Computed values

[r2SCANh] Al2B3N5 (Imm2): theoretical band gap E_g = 4.47 eV
[DFT (r2SCAN)] PbZrO4 (I4_1md): average volume per atom = 13.5 Å3/atom
[DFT (PBEsol)] GaCoMn2 (P4mm) (remark: doubtful): formation energy = -0.15 eV per atom
[DSH] ordered CsNaSe0.5Te0.5 (P4mm): theoretical direct gap E_g,dir = 3.720 eV